Calculations on one phosphorus atom replacing a host atom 1.9 Å beneath the (0001) face of ferromagnetic cobalt with rev-vdW-DF2 (remark: this method missed its lab check on pure metals) yield a substitution energy of P for Co (P referenced to gas-phase PH3 minus 3/2 H2, Co to ferromagnetic bulk Co) of -0.69 eV and an energy of the impurity at this site relative to the same kind of site 4.0 Å deep (negative means more stable here) of 0.19 eV.
Calculations on W-substituted IrAl(110) (one Al replaced in the terminating Al/Ir plane) with BEEF-vdW on rescaled rev-vdW-DF2 geometries (remark: the same calculation in rev-vdW-DF2 missed its lab check on pure metals) yield a substitutional energy of W at the Al site (μ_W and μ_Al from the pure solids) of 2.44 eV and an energy of the impurity at this site relative to the same kind of site 4.4 Å deep (negative means more stable here) of -0.85 eV.
With RPBE on rescaled rev-vdW-DF2 geometries, we obtain for the Zn_Ni defect 0.2 Å beneath the Al/Ni-terminated (110) surface of NiAl (remark: the same calculation in rev-vdW-DF2 missed its lab check on pure metals) a substitution energy of Zn for Ni relative to solid Zn and ferromagnetic bulk Ni of 0.41 eV and an energy of the impurity at this site relative to the same kind of site 4.2 Å deep (negative means more stable here) of -1.09 eV.
With RPBE on rescaled rev-vdW-DF2 geometries, we obtain for Mg in place of one Pd atom 2.3 Å below the Pd(111) surface (remark: the same calculation in rev-vdW-DF2 missed its lab check on pure metals) a substitutional energy of Mg at the Pd site (μ_Mg and μ_Pd from the pure solids) of -2.31 eV and an energy of the impurity at this site relative to the same kind of site 4.5 Å deep (negative means more stable here) of -0.17 eV.